DFT results

Within RPBE on rescaled rev-vdW-DF2 geometries, C migration (inward) at NiAl(100) (Al termination) (θ_C = 1.5 atoms/nm², lowest surface minimum → lowest subsurface minimum ≤ 2.15 Å deep) (remark: not checked against measurements; the saddle leads to a state with a displaced host atom) is found to have an overall barrier (without zero-point energy) of 2.14 eV.
One impact of a neutral 25 eV Ar atom on bare Cu(100) slab (arriving at 90° to the surface plane, directed at a point 0.1 Å from the highest copper atom, line of approach 0.10 Å from top Cu and 1.69 Å from Cu 1.8 Å down from the top, target at 0 K, depths beneath the host's outermost atom, negative toward the vacuum) was studied in r²SCAN molecular dynamics (remark: one trajectory, not a mean), where its kinetic energy of the slab (at 1.2 fs) equals 0.00 eV, its kinetic energy of the slab (at 7.1 fs) equals 0.00 eV, its kinetic energy of the slab (at 13 fs) equals 0.00 eV, its kinetic energy of the slab (at 19 fs) equals 0.01 eV, its kinetic energy of the slab (at 25.5 fs) equals 1.40 eV and its kinetic energy of the slab (at 27 fs) equals 3.82 eV.
Within HSE06 at r²SCAN's lattice, a Mg atom occupying a Si lattice site next to a Ti atom occupying a Si lattice site (Mg_Si–Ti_Si) in 4H-SiC [P6_3mc, hexagonal] (4H polytype, charge -2, C1 symmetry, local vibrational mode: the 3rd highest of 5, mostly of atoms other than the defect's Mg, in a phonon gap) (remark: its lab check passed, but had no case like this) is found to have a harmonic wavenumber of 703 cm-1.
Within transition-state theory with Eckart tunneling on ωB97M-V//ωB97X-D3(BJ), the gas-phase ligand exchange TiI4 + GeH4 → TiHI3 + GeH3I (remark: not checked against measurements) is found to have a log10 of the rate constant in cm³ molecule⁻¹ s⁻¹ (100 °C, high-pressure limit) of -30.5, a log10 of the rate constant in cm³ molecule⁻¹ s⁻¹ (200 °C, high-pressure limit) of -26.7, a log10 of the rate constant in cm³ molecule⁻¹ s⁻¹ (300 °C, high-pressure limit) of -24.2 and a log10 of the rate constant in cm³ molecule⁻¹ s⁻¹ (400 °C, high-pressure limit) of -22.4.
Within rev-vdW-DF2, an ordered monolayer of the thiol C12H26S (R-SH → RS* + H*, R = dodecyl, H* on a surface anion) on bare tetragonal SrTiO3(001), SrO-ended (4.95 molecules per nm², 3 per cell) (remark: not checked against measurements; protons moved, so the layer isn't quite the equation's product) is found to have a reaction energy per molecule (from the uncoated surface and the gas, negative if favourable) of -2.08 eV and a reaction energy per area (from the uncoated surface and the gas, negative if favourable) of -10.3 eV/nm².
The band of the skeletal bend at C bonded to O, two Ru and W (mixed with the W-C stretch of C bonded to O and W; the 2nd highest in wavenumber of 3 such; one mode per cell) at the reacting site after the step W(CO)6 → W(CO)5* + CO* on clean (0001) surface of ruthenium (slab model with a cell area of 1.0 nm²) was studied in PBEsol (remark: not checked against measurements; the product may have lower forms), where its infrared intensity (per cell, field normal to the surface) equals 0.7 km/mol.
Within LAK on r²SCAN geometries, an O atom (bonded to 4 In; 3.80 Å from the defect) at interstitial H (charge -1; as H on metal; nearest metals In at 1.9 Å, In at 2.1 Å, In at 2.9 Å, In at 3.3 Å and In at 3.4 Å) in a-In2O3 (remark: such values missed their lab check; a learned potential made the glass; usually not the lowest form at this charge) is found to have a quadrupole coupling C_Q of ¹⁷O of 2.12 MHz.
An O atom (of a hydroxyl; neighbours Zn at 1.97 Å (which has 4 O), In at 2.14 Å (5 O), In at 2.55 Å (6 O); H at 0.974 Å; 0.97 Å from the defect) at interstitial H (charge +1; as a hydroxyl; nearest metals Zn at 2.3 Å, Ga at 2.6 Å, In at 2.6 Å, In at 2.7 Å and Ga at 2.9 Å) in amorphous In-Ga-Zn oxide (In:Ga:Zn = 2:3:1) was studied in LAK with a full core hole on r²SCAN geometries (remark: such values missed their lab check; a learned potential made the glass), where its shift of the onset of the O K-edge absorption (relative to the same atom without the defect) equals 2.67 eV and its shift of the centroid of the O K-edge absorption (relative to the same atom without the defect) equals 1.16 eV.
The etch step SF4(g) → F (on 1 Si) + SF3 (on 1 Si) (SF4 breaking its S-F bond) on bare Si(111)-(2×2) with adatoms and rest atoms (in-plane supercell area: 1.54 nm2) was studied in RPBE//r²SCAN+rVV10 (remark: not checked against measurements), where its activation barrier (from the adsorbed state) equals 0.24 eV, its transition-state energy (relative to the separated reactants) equals 0.20 eV and its reverse barrier equals 3.27 eV.
Within r²SCAN ΔSCF on r²SCAN+rVV10 geometries, a surface O atom (bonded to H and Ga; accepting an H bond from O, donating an H bond to O; 0.1 Å below the adsorbate-free surface's top heavy atom; one of 2 alike) beside the adsorbed product of the step O-H* + ZnEt2 → O-ZnEt* + C2H6 on GaN(0001) surface with 3/4 of the topmost Ga atoms terminated by OH and the remaining 1/4 by H2O (at a coverage of 0.95/nm²) (remark: its lab check passed, but had no case like this; the slab has an unscreened polarization field; the surface is metastable, as it has a lower form; the slab's own field lowers the top's lines by roughly 0.2 eV against the substrate's; the product may have lower forms) is found to have a core-level O 1s binding energy (from the vacuum level of the adsorbate-free surface, calibrated to one measured line) of 536.44 eV.
A N atom occupying an O lattice site next to a Zr atom occupying a Si lattice site (N_O–Zr_Si) in α-quartz SiO2 [P3_221, trigonal] (charge +2, spin 1/2, about C1 symmetry, nucleus: O with 2 Si at 1.58 to 1.64 Å, 2.75 Å from the atom with the most spin) was studied in DD-PBE0 on HSE06 geometries, where its isotropic ¹⁷O hyperfine coupling a equals -5.05 MHz, its axial ¹⁷O hyperfine coupling b (A∥ = a + 2b) equals -3.63 MHz, its quadrupole coupling eQVzz/h of ¹⁷O equals -5.51 MHz and its net spin on the atom (in its Voronoi cell) equals 0.018 electrons.
A Zn atom (bonded to 4 O; 3.91 Å from the defect) at an O vacancy holding one H (charge +1; as H on metal; the missing O was bonded to 2 Ga and 1 Zn; nearest metals Ga at 2.1 Å, Zn at 2.4 Å, Ga at 2.5 Å, Ga at 2.6 Å and Zn at 3.2 Å) in gallium zinc oxide (amorphous, 2 Ga per 1 Zn) was studied in r²SCAN (remark: such values missed their lab check; a learned potential made the glass), where its quadrupole coupling C_Q of ⁶⁷Zn equals 23.5 MHz and its field-gradient asymmetry η equals 0.54.
polar Pca2₁ HfO2 containing Mg on 3.12% of cation sites together with compensating O-site vacancies on 1.56% of O sites ((001) film biaxially strained by +2%, one Hf31MgO63 SQS, P reversal in 32 f.u., lowest path found, path unconstrained) was studied in r²SCAN+rVV10, where its volume per cation site (at the transition state) equals 34.17 Å³ and its theoretical band gap (at the transition state) equals 4.3 eV.
The reaction O(g) → O(surface) on Ge(110):H (1 ML H on the top Ge atoms) after adsorption of 1.5 O per nm² (in-plane supercell area: 1.36 nm2) was studied in r²SCAN+rVV10 (remark: this method missed its lab check on metals), where its mean reaction energy (from zero up to this coverage) equals -5.48 eV.
The recoil ejection of AlF from the surface of initially bare Al(110), then modified (added F: 8.9 per nm²) (kick along the outward normal to the group AlF as a whole, which has 4 Al-F and 1 Al-Al bonds to the surface and whose Al lies 1.43 Å below the highest atom, 0.90 nm² cell at 0 K, one trajectory after a recoil of 11.63 eV) was studied in r²SCAN molecular dynamics, where its rise of the AlF (at 83.23 fs) equals 3.51 Å, its rise of the AlF (at 106.87 fs) equals 4.04 Å, its rise of the AlF (at 136.94 fs) equals 4.54 Å, its rise of the AlF (at 190.98 fs) equals 5.02 Å and its rise of the AlF (at 262.85 fs) equals 5.51 Å.
Within PBEsol on r²SCAN geometries, a Mo atom occupying a Si lattice site (Mo_Si) in Pd2Si [P-62m, hexagonal] (lowest of the nonequivalent sites, elemental-reference or zero-vacancy-energy bounds for the rich limits, equilibrium with other compounds disregarded) (remark: not checked against measurements) is found to have a solution energy (Pd-rich, Mo from bulk Mo) of 1.44 eV and a solution energy (Si-rich, Mo from bulk Mo) of 3.73 eV.